optB88-vdW run on tetragonal SnCsICl2 (No. 123) (remark: doubtful: the cell and its end members may not have kept one structure) finished: ΔH_mix relative to CsSnI3 (Pm-3m) and CsSnCl3 (Pm-3m) = 17.74 meV per atom